Th2Zn17-type Al₂Fe₁₅Sm₂ (space group R3̄m, no. 166) | phonons alone in PBEsol, with the spins held in order, at 300 K (remark: relaxed again to a volume 10% smaller than its try's) | electronic mean free path ℓ (300 K, phonon scattering only) 2.3 nm | ρph(300 K) 89.60 micro-ohm cm